Computed values

Calculations on W_4 on Si(111):CH3, one CH3 per outermost Si atom (no chemical reaction with the support) with r2SCAN+rVV10 (remark: this method missed its lab check; rests on an intact structure that is metastable against reacting with the surface; the program warned about an electronic state) yield an energy of the heaped or upright form less the flat-lying form of -0.34 eV.
With harmonic transition-state theory on RPBE//rev-vdW-DF2, we obtain for the reaction RhO(Cp)* → Rh(Cp)* + O* on Rh(211) (remark: a bond is so stretched that an adsorbate may be little more than its pieces; the barrier may be far too high, as the path may not begin at the reactant's lowest pose) a log10 k_fwd (s⁻¹) at 200 °C of 7.8, a log10 k_fwd (s⁻¹) at 300 °C of 8.8 and a log10 k_fwd (s⁻¹) at 400 °C of 9.4.
Calculations on the (V_{Ge}–O_{i}) defect complex in Ge (at the measured lattice, charge -1, spin 1/2, about Cs symmetry, nucleus: Ge with 4 Ge at 2.45 to 2.49 Å, 4.3 Å from the atom with the most spin) with HSE (remark: probably depends on the cell's size; sensitive to the k-mesh; the isotropic part lacks core polarization) yield an a_iso(⁷³Ge) of -17.9 MHz and a b(⁷³Ge) (hyperfine tensor with A∥ = a + 2b) of -1.68 MHz.
Calculations on the gas-phase dissociative ionization e⁻ + CdI → Cd⁺ + I + 2 e⁻ with B2GP-PLYP-D3(BJ)//ωB97X-D3(BJ) (remark: not checked against measurements) yield a thermodynamic energy threshold E_thr at 0 K of 9.83 eV.
With r²SCAN, we obtain for an O atom (bonded to 4 In; 3.28 Å from the defect) at an O vacancy (charge +2; the missing O was bonded to 3 In; nearest metals In at 2.2 Å, In at 2.4 Å, In at 2.6 Å, In at 3.2 Å and In at 3.6 Å) in amorphous form of In2O3 (remark: such values missed their lab check; a learned potential made the glass) a ¹⁷O quadrupolar coupling constant C_Q of 1.33 MHz and an asymmetry ηQ of the quadrupole coupling tensor of 0.41.
With a mean-field microkinetic model on RPBE//rev-vdW-DF2 (worse than guessing on published processes), we obtain for thermal ALD of Mo on Mo(110) from Mo(PhMe)2, then NH3 (doses: 10 Pa for 2 s then 100 Pa for 10 s, with 5 s purges) (remark: this model missed its lab check; the model has no sink for the precursor's carbon, so any that stays limits growth; no growth of Mo, with solid Mo2C favoured; that may be false, as this functional puts deposition too far uphill; not yet steady) a net growth per cycle of molybdenum at a deposition temperature of 400 °C of 0.0065 atoms/nm².
With HSE06 (relaxed in HSE06), we obtain for interstitial F in a-InGaZnO4 at a reduced density of 4.75 g/cm³ (fluoride bridging three Zn atoms when the charge is -1, Zn–F bonds 1.96 Å, 2.15 Å and 2.27 Å long, EF at the conduction band bottom, F chemical potential taken from ½F2) (remark: a learned potential made the glass; not checked against measurements; one site in one model) a formation energy of the defect in the -1 charge state of -3.55 eV.
With GGA-PBEsol, we obtain for a lone Cu adatom on an Mo-doped Cu(111) surface (1/4 of top-layer sites substituted) (remark: not checked against measurements; the added element's arrangement is assumed) an activation energy for adatom hopping along the easiest direction of 0.210 eV and an Ea for exchange with a surface atom of 0.584 eV.
Calculations on gaseous Nb(NtBu)(NEt2)3 (name: (tert-butylimido)tris(diethylamido)niobium (TBTDEN)) with ωB97M-V//ωB97X-D3(BJ) (remark: not checked against measurements) yield a vertical ionization potential of 7.19 eV, an IE_ad of 6.72 eV, an EA_ad of 0.08 eV and an anion vertical detachment energy of 0.83 eV.
With r2SCAN+rVV10, we obtain for the reaction Si-H + H2 → Si-H + H2 of one molecule with one Si-H bond in amorphous hydrogenated silicon with 10 at.% hydrogen content (simulated as H12Si108) (for a typical Si–H bond of 1.5 Å, d(Si–H) = 1.50 Å and d(Si–Si) = 2.38, 2.39, 2.41 Å at the attacked Si, departing H coordinated to 1 Si) (remark: a learned potential made the glass; some cells of the glass have a lower form) a zero-point energy correction to the pre-reaction complex energy (relative to the free gas and the empty glass) of 0.09 eV.
Calculations on Ge on N's site in wurtzite AlN [P63mc] (net spin 2 μB at charge +1 and 1 μB at charge 0) with HSE (remark: such values missed their lab check) yield an energy released on relaxing charge state +1 from the equilibrium geometry of charge state 0 to its own of 0.74 eV, a S (q = +1, from the q = 0 geometry) of 15, an effective phonon energy at charge +1, +1/0 configuration coordinate of 40 meV, an energy released on relaxing charge state 0 from the equilibrium geometry of charge state +1 to its own of 0.82 eV, a S (q = 0, from the q = +1 geometry) of 16 and an effective phonon energy at charge 0, +1/0 configuration coordinate of 45 meV.
With HSE06 ΔSCF on r2SCAN geometries, we obtain for the P_{Si} defect in sinoite (Si2N2O) (charge +1, atom: N with 1 P at 1.64 Å and 2 Si at 1.77 to 1.78 Å, 1.6 Å from the defect) (remark: such values missed their lab check) an EB(N 1s) − EB(N 1s, perfect crystal) of 1.71 eV.